{"formula": "gaseous SiMe2F2⁺", "case": "doublet, cation of: difluorodimethylsilane", "xc": "ωB97X-D3(BJ)", "fluorine–silicon–fluorine angle [deg]": 112}